{"formula": "La4AsTe3", "sg": "R-3m", "case": "neutral La vacancy (next to 3 As and 3 Te), 32-atom cell", "xc": "HSE06", "density of states within about 0.4 eV of the Fermi energy [states/eV per atom]": 0.415}
{"formula": "hexagonal CaIrO3", "sg": "P6322, no. 182", "case": "point defect N(O), 1/18 substitution", "xc": "r2SCAN+rVV10", "density of states within about 0.4 eV of the Fermi energy [states/eV per atom]": 0.352}
{"formula": "tetragonal Ba2ScPd4Sn3", "sg": "P-4m2, no. 115", "xc": "optB88-vdW", "density of states within about 0.4 eV of the Fermi energy [states/eV per atom]": 0.653}
{"formula": "monoclinic Ti5Ge", "sg": "C2/m, no. 12", "case": "point defect Sc(Ti) (site 1 of 3), 1/30 substitution", "xc": "r2SCAN+SOC", "density of states within about 0.4 eV of the Fermi energy [states/eV per atom]": 1.127}